Calculated properties

Formula	Space group	Method	Result
KHBPO<sub>5</sub>	#9	r2SCAN meta-GGA	formation energy -2.25 eV per atom
LuRu<sub>3</sub>B<sub>2</sub>	#191	r2SCAN meta-GGA	bulk modulus 244 GPa
BaIrSi	#129	DFT (PBE)	volume 28.4 Å³ per atom
ordered Mg<sub>0.75</sub>Cd<sub>0.25</sub>S	#186	HSE06 hybrid DFT	volume 23.4 Å³ per atom
wulfenite (PbMoO<sub>4</sub>)	#88	r²SCANh	magnetic moment 0.00 μB per atom
TiH	Cccm	r2SCAN meta-GGA	density 4.13 g/cm³; energy above competing phases 43 meV/atom; cohesive energy 3.89 eV/atom; states at Fermi level 0.68 per eV per atom
WC-type CrC	#187	DFT (PBE)	magnetic moment 0.00 μB per atom
AlSiS<sub>3</sub>	#12	r²SCANh	formation energy -0.94 eV per atom